Simulation summary

HfTe8TiWZr (space group No. 5) was studied in HSE06 (remark: doubtful: it includes the strain energy of another functional's geometry), where its ΔE_f equals -0.64 eV/atom.
Cd2Mg6S3Te9Zn4 (space group No. 6) was studied in MACE-MPA-0 (machine-learned potential), where its ΔE_f equals -0.73 eV/atom.
Within vdW-DF3-opt2, B2Mg3N6Zn3 (space group No. 107) (remark: doubtful: it includes the strain energy of another functional's geometry) is found to have a ΔE_f of -0.55 eV/atom.
Within SCAN, PtPdV6Si4 (space group Pm) (remark: doubtful: it includes the strain energy of another functional's geometry) is found to have a ΔE_f of -0.49 eV/atom.
Within r2SCAN, Fe3Ir (space group No. 59) (remark: doubtful: it relaxed to a cell whose proportions differ from the given one's by over 8%) is found to have a ΔE_f of 0.01 eV/atom.
Ge2SbTe3 (space group No. 11) was studied in r2SCAN+rVV10, where its ΔE_f equals 0.01 eV/atom.
Within PBEsol, CsKLiAlH6 (space group F-43m) is found to have a ΔE_f of -0.28 eV/atom.
Within r2SCAN, Ca2TeCl2 (space group P-3m1) is found to have a ΔE_f of -2.38 eV/atom.
KNaCdSnS4 (space group I-4) was studied in HSE06, where its ΔE_f equals -0.94 eV/atom.
Within SevenNet-l3i5+D3(BJ) (machine-learned potential), AgAuCs10O4Te2 (space group No. 139) is found to have a ΔE_f of -1.03 eV/atom.
Within r2SCAN, PbGe4SeSTe3 (space group Cm) is found to have a ΔE_f of -0.16 eV/atom.
Within PBEsol, CrMoN4Ti2 (space group No. 156) is found to have a ΔE_f of -1.11 eV/atom.
Au2Ga2Zn (space group No. 164) was studied in PET-OMat-S (machine-learned potential), where its ΔE_f equals -0.19 eV/atom.
Ag3B2GaO12Zn6 (space group No. 23) was studied in GAM (remark: doubtful: it includes the strain energy of another functional's geometry), where its ΔE_f equals -1.20 eV/atom.
HfSe6TaZr (space group No. 146) was studied in r2SCAN+D3(BJ), where its ΔE_f equals -1.32 eV/atom.
Within r2SCAN, Rh5NiAl6 (space group Immm) (remark: doubtful: it includes the strain energy of another functional's geometry) is found to have a ΔE_f of -1.07 eV/atom.
C4FeLuMn3Sc (space group No. 5) was studied in PBEsol, where its ΔE_f equals -0.41 eV/atom.
Within PBEsol, I4Na3Tl (space group No. 65) is found to have a ΔE_f of -1.25 eV/atom.
Within r2SCAN-L, BiO4Sc (space group No. 13) (remark: doubtful: it includes the strain energy of another functional's geometry) is found to have a ΔE_f of -2.11 eV/atom.
Within HSE06, CuGaY2 (space group No. 225) (remark: doubtful: it includes the strain energy of another functional's geometry) is found to have a ΔE_f of -0.51 eV/atom.
Within PBEsol, scandium monosilicate (Sc2SiO5) (space group No. 141) is found to have a ΔE_f of -3.33 eV/atom.
Ti6CuRhPt4 (space group I4/mmm) was studied in HSE06, where its ΔE_f equals -0.79 eV/atom.
AuBi2Ni (space group No. 164) was studied in SevenNet-l3i5 (machine-learned potential), where its ΔE_f equals -0.06 eV/atom.
Sc2Mn2CSi2 (space group I4/mmm) was studied in HSE06 (remark: doubtful: it includes the strain energy of another functional's geometry), where its ΔE_f equals -0.47 eV/atom.
Within HSE06, C7Nb3Ta2V2 (space group No. 160) is found to have a ΔE_f of -0.63 eV/atom.
Within PBEsol, BaSbO3 (space group R-3) is found to have a ΔE_f of -2.16 eV/atom.
In3MgRh4 (space group No. 139) was studied in SevenNet-0 (machine-learned potential), where its ΔE_f equals -0.52 eV/atom.
Within r2SCAN, Ag2Pt5Rh2 (space group No. 44) is found to have a ΔE_f of 0.09 eV/atom.
Within r2SCAN, Co4Cr3Ge4Mn (space group No. 12) is found to have a ΔE_f of -0.10 eV/atom.
A two-dimensional structure of CuFeO (space group No. 129) (1 ML) was studied in rVV10 (remark: not the ground state), where its ΔE_f equals -0.44 eV/atom.
Tl3Ga3Se4Te2 (space group Cm) was studied in rVV10, where its ΔE_f equals -0.27 eV/atom.
Within HSE06, Al3Cu2HfNiSc2 (space group No. 38) (remark: doubtful: it includes the strain energy of another functional's geometry) is found to have a ΔE_f of -0.55 eV/atom.